Calculated properties

According to DFT (LDA), the BiAuSr (110) surface in F4̄3m (10.0 Å slab) (remark: doubtful: it includes the strain energy of another functional's geometry) has a specific surface energy of 0.85 J/m².

According to MEAM (force field), the L10 NiCo (110) surface in P4/mmm (10.3 Å slab) has a specific surface energy of 1.97 J/m².

At the DFT (r2SCAN) level, the (111) surface of L12 TaRh3 in Pm-3m (6.7 Å film) shows a specific surface energy of 2.66 J/m².

At the HISS level, the Au₂Nb₃ (110) surface in I4/mmm (7.2 Å slab) (remark: doubtful: it includes the strain energy of another functional's geometry) shows a specific surface energy of 2.02 J/m².

According to PET-OMat-S (machine-learned potential), the TiMn₂Se₄ (010) surface in Cm (8.7 Å slab) has a specific surface energy of 0.41 J/m².

According to hybrid DFT (HSE06), the GaNi₂Y₂ (100) surface in Immm (6.2 Å slab) (remark: doubtful: it includes the strain energy of another functional's geometry) has a specific surface energy of 1.43 J/m².

At the hybrid DFT (HSE06) level, the AlW₅Ta₆ (001) surface in Immm (6.8 Å slab) (remark: doubtful: it includes the strain energy of another functional's geometry) shows a specific surface energy of 3.37 J/m².

At the hybrid DFT (HSE06) level, the NiBa₂O₄ (001) surface in I4/mmm (6.4 Å slab) (remark: doubtful: it includes the strain energy of another functional's geometry) shows a specific surface energy of 0.29 J/m².